Task: estimate the DFT (r2SCAN) result for 193Ir Mössbauer spectroscopy of tetragonal In5IrZr (space group #123).
Answer: Ir isomer shift δ (vs. Ir metal) -0.96 mm/s

Task: estimate the r2SCAN+U+rVV10 result for HgTiCl3 (space group P-1).
Answer: average volume per atom 28.8 Å^3/atom

Q: What does DFT (r2SCAN) give for rhombohedral B6Co12Er (space group #166)?
A: The Fermi-level DOS projected onto Er 5d orbitals (per eV per Er atom) is 0.26, the Fermi-level DOS projected onto Co 3d orbitals (per eV per Co atom) is 0.77 and the Fermi-level DOS projected onto B 2p orbitals (per eV per B atom) is 0.16.

Q: What does r2SCAN shifted to the HSE06 gap give for orthorhombic LaN2NpTe (space group #63)?
A: The RI at 589 nm (along a) is 3.46, the refractive index along the b axis at 589 nm is 3.51 and the refractive index along the c axis at 589 nm is 3.11.

Q: What does DFT (r2SCAN) give for Si3As4 (space group P-43m)?
A: The energy offset between the first and second valence bands is 0.00 eV.

Q: What does r2SCAN+rVV10 give for orthorhombic ClH2Rb (space group #59)?
A: The V_zz at the Rb nucleus is 3.99 ×10²¹ V/m², the (V_xx − V_yy)/V_zz at the Rb site is 0.02, the magnitude of the Rb quadrupole coupling constant is 12.9 MHz, the highest-frequency Rb NQR line is 6.44 MHz, the V_zz at the H nucleus is 3.18 ×10²¹ V/m² and the (V_xx − V_yy)/V_zz at the H site is 0.01.

Task: estimate the DFT (r2SCAN) result for Ca3Zn2Si2 (space group C2/m).
Answer: average interband ε₂ between 800 and 2500 nm 14

Q: What does DFT (r2SCAN) give for monoclinic Nb10Ti (space group #12)?
A: The calculated E_g is 0.00 eV.

Task: estimate the DFT (r2SCAN) result for tetragonal AlPt12Sn3 (space group #123).
Answer: number of electrons in occupied 5d states per Pt atom 9.0, occupied Pt 5d band center relative to the Fermi level -3.51 eV, number of electrons in occupied 3p states per Al atom 2.0, occupied Al 3p band center relative to the Fermi level -5.14 eV, number of electrons in occupied 5s states per Sn atom 1.4 and occupied Sn 5s band center relative to the Fermi level -8.17 eV

Q: What does DFT (r2SCAN) give for orthorhombic AlScZr2 (space group #63)?
A: The interband imaginary permittivity ε″ at 3 eV is 16 and the interband imaginary permittivity ε″ at 5 eV is 6.4.

Task: estimate the r2SCAN+U result for orthorhombic O6RbUW (space group #74).
Answer: m*_DOS (electrons) 1.9 m_0, effective density of states in the conduction band at 300 K 6.5e+19 cm^-3, energy difference from the first conduction band to the next with the same spin 0.00 eV, valence-band density-of-states effective mass 38 m_0, N_V (300 K) 5.9e+21 cm^-3 and valence-band separation E_v1 − E_v2 within the VBM spin channel 0.00 eV

Task: estimate the DFT (r2SCAN) result for GdRe4Si2 (space group Pnnm).
Answer: g(E_F) 0.37 per eV per atom

Q: What does DFT (r2SCAN) give for cubic CrZn7 (space group #225)?
A: The interband imaginary permittivity ε″ at 3 eV is 15 and the interband imaginary permittivity ε″ at 5 eV is 6.4.

Task: estimate the DFT (r2SCAN) result for cubic Cr4HfTa (space group #216).
Answer: mean Bader charge on hafnium atoms 1.36 e, mean Bader charge on tantalum atoms 0.54 e and mean Bader charge on chromium atoms -0.47 e

Q: What does DFT (r2SCAN) give for cubic AsNiV6 (space group #200)?
A: The V local moment is 0.35 Bohr magnetons and the Ni local moment is 0.49 Bohr magnetons.

Q: What does DFT (r2SCAN) give for Nb2MnNi9 (space group P4/mmm)?
A: The magnitude of the Mn quadrupole coupling constant is 2.43 MHz and the highest-frequency Mn NQR line is 0.728 MHz.